First-principles data

formula, symmetry, functional, remark, result
GaO2Pd, R-3m, "phonons alone in PBEsol, at 300 K", -, electron λ_mfp(300 K) 50.4 nm
I5KO13, P1, r2SCAN+rVV10, -, ΔEf -0.47 eV/atom
Cd3SnP2S2, Pmc21, r2SCAN+rVV10, -, electron effective mass 0.13 mₑ
BCsHgO3, P2_13, r2SCAN, -, electron effective mass 0.35 mₑ
O12P4PbTl2, I-4, "at 0 K, r2SCAN", -, largest clamped electro-optic coefficient 4.54 pm/V; constant-strain EO figure of merit n³r in the most favorable direction 24.8 pm/V; maximum clamped n³r/ε (ε along the applied field) 1.52 pm/V
Cs2O9Pb2Si3, R3, r2SCAN, -, ρ 4.68 g/cm^3; energy relative to competing phases 70 meV per atom; atomization energy per atom 5.30 eV/atom
BeLiN, P2_1/c, r2SCAN, without LO-TO splitting, highest phonon wavenumber at q = 0 (without LO–TO splitting) 990 cm⁻¹
Ba2GeSiO6, Cm, HSE06, -, calculated electronic band gap 5.40 eV
N3Sr2Ta, Cmc2_1, DD-r2SCANH with spin-orbit coupling, -, DD-r2SCANH minimum direct gap minus fundamental gap 0.04 eV
PdTl, P6/mmm, r2SCAN, -, net magnetic moment μ 0.00 μ_B/atom
Cs2Se2Te, Immm, r2SCAN, -, calculated electronic band gap 0.73 eV
SnN2H2, I-42d, r2SCAN+rVV10, -, ΔEf -0.05 eV/atom
Bi7Na8PdSb2, P4/mmm, r2SCAN+rVV10, -, volume 26.6 Å³ per atom
BiSiTe3, R-3, rev-vdW-DF2, -, ρ 6.17 g/cm^3; energy relative to competing phases -48 meV per atom
RbF3, Pnnm, r2SCAN+rVV10, -, energy relative to competing phases 29 meV per atom
Cl2CoSe2, P2/m, HSE06+D3, -, ΔEf -0.50 eV/atom
hafnium diselenide, R-3m, optB86b-vdW, -, volume 25.6 Å³ per atom
B2SSe3W, Cm, rev-vdW-DF2, -, ρ 6.28 g/cm^3; energy relative to competing phases 26 meV per atom
F19Ge3Hg4Rb3, C2/m, HSE06, -, net magnetic moment μ 0.00 μ_B/atom
sodium calcium orthosilicate, P2_13, DD-r2SCANH, -, DD-r2SCANH minimum direct gap minus fundamental gap 0.03 eV
F3LiRa, Pm-3m, "HSE06, on the structure from r2SCAN, of the electrons alone", -, HSE06 refractive index 1.578; birefringence at the HSE06 level 0.000
Ho2InLi, Fm-3m, PET-OMat, -, temperature derivative of pressure at constant volume and 300 K from a machine-learned interatomic potential 1.74 MPa/K
AsCrNa2, Cmcm, r2SCAN+rVV10, -, calculated direct gap Eg^dir 0.74 eV
HgRaSr, I4mm, anisotropic Eliashberg theory in PBEsol, -, critical temperature within the anisotropic Migdal–Eliashberg formalism 0.1 K